79SiO2·21TiO2 glass / r2SCAN+rVV10 (remark: a learned potential made the glass; the cells have voids) / harmonic cV at 500 K 0.928 J g⁻¹ K⁻¹ / harmonic cV at 600 K 0.986 J g⁻¹ K⁻¹